Simulation summary

amorphous In-Ga-Zn oxide (In:Ga:Zn = 1:3:2), random atom, defect-free | r2SCAN ΔSCF (remark: not checked against measurements; a learned potential made the glass) | avg. ΔBE(Ga 2p) (16 sites, vs. mean Ga BE of the defect-free film): -0.05 eV | Ga 2p chemical shift with respect to the average Ga 2p binding energy in the defect-free film, lowest of 16 sites: -0.54 eV | ΔBE(Ga 2p) relative to the Ga mean in the defect-free film (max of 16 sites): 0.33 eV | site-to-site variation (1σ) in the Ga 2p core-level shift across 16 sites: 0.21 eV | site-averaged Ga 2p CLS in 4-fold oxygen coordination (13 sites, site BE minus mean Ga BE in the defect-free film): -0.04 eV | site-averaged Ga 2p CLS in 5-fold oxygen coordination (3 sites, site BE minus mean Ga BE in the defect-free film): -0.08 eV
amorphous In-Ga mixed oxide with a molar In-to-Ga ratio of 1:5, Ga atom (with a share of the trapped electrons; neighbours O at 1.93, 1.94 and 2.00 Å; nearest metal Ga at 2.41 Å; 2.58 Å from the defect) at interstitial H (charge -1; as a hydroxyl; nearest metals Ga at 2.3 Å, Ga at 2.5 Å, Ga at 2.6 Å, Ga at 2.7 Å and Ga at 2.9 Å) | r2SCAN ΔSCF (remark: not checked against measurements; a learned potential made the glass; metals trap two of the electrons, and in HSE06 such forms are almost never as stable as charge +1; includes a lasting rearrangement of the glass; without the cell's charged background, about 0.2 eV higher per unit of positive charge) | Ga 2p core-level binding energy shift relative to the Ga average in the defect-free film: -0.42 eV
a-InGaZnO4 model prepared by cooling at 3 K/ps, Ga atom (with a share of the trapped electrons; neighbours O at 1.88, 1.93 and 1.94 Å; nearest metal Zn at 2.40 Å; 1.53 Å from the defect) at an O vacancy with one H 3.6 Å away (charge -1; as H on metal; the missing O was bonded to 2 In and 1 Zn; the metals nearest to the vacant site are Zn at 1.4 Å, Ga at 1.5 Å, In at 2.4 Å, Zn at 2.9 Å and Zn at 3.5 Å) | LAK ΔSCF on r2SCAN geometries (remark: not checked against measurements; a learned potential made the glass; metals trap two of the electrons, and in HSE06 such forms are almost never as stable as charge +1; without the cell's charged background, about 0.2 eV higher per unit of positive charge) | Ga 2p core-level binding energy shift relative to the Ga average in the defect-free film: -0.37 eV
amorphous In-Ga mixed oxide with a molar In-to-Ga ratio of 1:2, Ga atom (neighbours O at 1.88, 1.91, 1.92 and 1.93 Å; H at 1.72 Å; nearest metal Ga at 2.83 Å; 1.72 Å from the defect) at interstitial H (charge -1; as H on metal; nearest metals Ga at 1.7 Å, In at 2.1 Å, Ga at 2.5 Å, Ga at 3.1 Å and Ga at 3.4 Å) | LAK ΔSCF on r2SCAN geometries (remark: not checked against measurements; a learned potential made the glass; usually not the lowest form at this charge; without the cell's charged background, about 0.2 eV higher per unit of positive charge) | Ga 2p core-level binding energy shift relative to the Ga average in the defect-free film: -0.21 eV
amorphous indium gallium zinc oxide with an atomic ratio of In:Ga:Zn = 1:3:6, Ga atom (neighbours O at 1.83, 1.83, 1.85 and 1.93 Å; nearest metal Ga at 3.01 Å; 2.48 Å from the defect) at interstitial H (charge +1; as a hydroxyl; nearest metals Ga at 2.4 Å, Ga at 2.5 Å, Zn at 2.8 Å, In at 3.4 Å and Zn at 3.5 Å) | LAK ΔSCF on r2SCAN geometries (remark: not checked against measurements; a learned potential made the glass; without the cell's charged background, about 0.2 eV higher per unit of positive charge) | Ga 2p core-level binding energy shift relative to the Ga average in the defect-free film: 0.43 eV
zincblende GaAs (space group F-43m), substitutional tellurium impurity at the arsenic site adjacent to a missing gallium atom, charge -2, atom: Ga with 3 As at 2.44 to 2.45 Å and 1 Te at 2.63 Å, 2.6 Å from the defect | PBEsol ΔSCF on r2SCAN geometries (remark: such values missed their lab check, which had only other elements; one k-point can split like atoms by about 0.3 eV) | ΔBE(Ga 2p) vs. defect-free bulk: -0.30 eV
amorphous Ga-Zn mixed oxide with a molar Ga-to-Zn ratio of 1:2, Ga atom (with a share of the trapped electrons; neighbours O at 1.90, 1.96 and 1.97 Å; nearest metal Zn at 2.38 Å; 2.71 Å from the defect) at an O vacancy holding one H (charge -1; as H on metal; the missing O was bonded to 1 Ga and 2 Zn; nearest metals Zn at 1.3 Å, Zn at 2.0 Å, Ga at 2.7 Å, Ga at 3.2 Å and Ga at 3.4 Å) | LAK ΔSCF on r2SCAN geometries (remark: not checked against measurements; a learned potential made the glass; metals trap two of the electrons, and in HSE06 such forms are almost never as stable as charge +1; without the cell's charged background, about 0.2 eV higher per unit of positive charge) | Ga 2p core-level binding energy shift relative to the Ga average in the defect-free film: -0.55 eV
Si3N4 on the polar faces of Al0.25Ga0.75N, Ga atom (bonded to 4 N at 1.84 to 1.97 Å; 1.8 Å from the defect's centre; 1.5 Å into the Al0.25Ga0.75N from the interface at the N face (000-1) of Al0.25Ga0.75N) at an N dangling bond (backed by three Ga) (charge -1; 1.0 Å into the Al0.25Ga0.75N from the interface at the N face (000-1) of Al0.25Ga0.75N) in a stack | r2SCAN ΔSCF on HSE06 geometries (remark: atoms' shifts narrowly missed their lab check; one small model of the interface) | Ga 2p binding energy minus its average over interior sites of the Al0.25Ga0.75N without the defect: -0.55 eV